Simulation summary

* MgRh2As in #123: r2SCAN interband ε2 (0.5 eV) 26, interband ε2 (0.75 eV) 30, interband ε2 (1 eV) 24, interband ε2 (1.25 eV) 20, interband ε2 (1.5 eV) 18, interband ε2 (2 eV) 21
* BaPtTe in #187: r²SCAN+rVV10 interband ε2 (0.5 eV) 14, interband ε2 (0.75 eV) 6.1, interband ε2 (1 eV) 5.9, interband ε2 (1.25 eV) 5.7, interband ε2 (1.5 eV) 5.5, interband ε2 (2 eV) 8.0
* Hf4BN2 in #63: r2SCAN interband ε2 (3 eV) 12, interband ε2 (5 eV) 7.3
* Sr2Pd6BiSb in #12: r2SCAN interband ε2 (3 eV) 9.6, interband ε2 (5 eV) 4.4
* YPd3Al2 in #194: r2SCAN interband ε2 (0.5 eV) 81, interband ε2 (0.75 eV) 54, interband ε2 (1 eV) 26, interband ε2 (1.25 eV) 16, interband ε2 (1.5 eV) 9.5, interband ε2 (2 eV) 7.5
* Ta2V3Ge in R-3m: r2SCAN interband ε2 (3 eV) 17, interband ε2 (5 eV) 13
* MoPd14Cu in #123: r2SCAN interband ε2 (0.5 eV) 129, interband ε2 (0.75 eV) 106, interband ε2 (1 eV) 91, interband ε2 (1.25 eV) 58, interband ε2 (1.5 eV) 39, interband ε2 (2 eV) 22
* Ba2SrAg3Bi4 in #115: r²SCAN+rVV10 interband ε2 (3 eV) 12, interband ε2 (5 eV) 5.6
* Ba2AuGa4Al3 in #115: r2SCAN interband ε2 (3 eV) 16, interband ε2 (5 eV) 5.3
* Ta4Nb4Au in #139: r2SCAN interband ε2 (3 eV) 17, interband ε2 (5 eV) 16
* Zr10Si7 in #162: r2SCAN interband ε2 (0.5 eV) 74, interband ε2 (0.75 eV) 33, interband ε2 (1 eV) 28, interband ε2 (1.25 eV) 21, interband ε2 (1.5 eV) 22, interband ε2 (2 eV) 17
* ordered HgTe0.75S0.25 in #160: r²SCAN+rVV10 interband ε2 (3 eV) 7.6, interband ε2 (5 eV) 8.4
* Ti2Al in #194: r2SCAN interband ε2 (0.5 eV) 26, interband ε2 (0.75 eV) 22, interband ε2 (1 eV) 28, interband ε2 (1.25 eV) 28, interband ε2 (1.5 eV) 24, interband ε2 (2 eV) 24
* YZr2Rh3 in #123: r2SCAN interband ε2 (3 eV) 12, interband ε2 (5 eV) 12
* YSc2Ag in #62: r2SCAN interband ε2 (0.5 eV) 61, interband ε2 (0.75 eV) 42, interband ε2 (1 eV) 40, interband ε2 (1.25 eV) 29, interband ε2 (1.5 eV) 24, interband ε2 (2 eV) 18
* La2Rh4Sn3As in P-4m2: r2SCAN interband ε2 (3 eV) 9.5, interband ε2 (5 eV) 7.5
* Sr2Sb in #139: r²SCAN+rVV10 interband ε2 (3 eV) 14, interband ε2 (5 eV) 5.2
* BaAuBi3 in #31: r²SCAN+rVV10 interband ε2 (0.5 eV) 52, interband ε2 (0.75 eV) 33, interband ε2 (1 eV) 34, interband ε2 (1.25 eV) 32, interband ε2 (1.5 eV) 25, interband ε2 (2 eV) 20
* CaCu4Al8 in #139: r2SCAN interband ε2 (3 eV) 19, interband ε2 (5 eV) 5.6
* Sr2AuN in #63: r2SCAN interband ε2 (3 eV) 9.6, interband ε2 (5 eV) 4.5
* Ag3TiTe4 in #215: r²SCAN+rVV10 interband ε2 (3 eV) 6.3, interband ε2 (5 eV) 4.4
* LaAu4Zn9 in #140: r2SCAN interband ε2 (3 eV) 15, interband ε2 (5 eV) 5.0
* Mg4CuAu3 in #166: r2SCAN interband ε2 (0.5 eV) 52, interband ε2 (0.75 eV) 26, interband ε2 (1 eV) 20, interband ε2 (1.25 eV) 28, interband ε2 (1.5 eV) 30, interband ε2 (2 eV) 12
* Cs2Hg2SnCl4 in #139: r²SCAN+rVV10 interband ε2 (0.5 eV) 7.5, interband ε2 (0.75 eV) 1.2, interband ε2 (1 eV) 0.33, interband ε2 (1.25 eV) 0.12, interband ε2 (1.5 eV) 0.05, interband ε2 (2 eV) 0.01